Crystal & Space group & Theory & Remark & ω$_{max}$(Γ) [cm⁻¹] \\
\hline
AlCu$_2$Ni & F$\bar{4}$3m, #216 & DFT-PBEsol & without LO-TO splitting & 315 \\
AlCuO$_6$Sn$_2$ & R3, #146 & DFT (r2SCAN) & without LO-TO splitting & 674 \\